Calculated properties

Crystal	System	Theory	Remark	⁹¹Zr quadrupole coupling constant CQ [MHz]
monoclinic zirconia	O(i)-Cl(O) complex, charge -2, spin 1/2, on the O site with 3 Zr at a mean 2.09 Å, about C1 symmetry, nucleus: Zr with 7 O at 2.05 to 2.21 Å, 3.38 Å from the atom with the most spin	PBEsol on HSE06 geometries	not checked against measurements	-28.3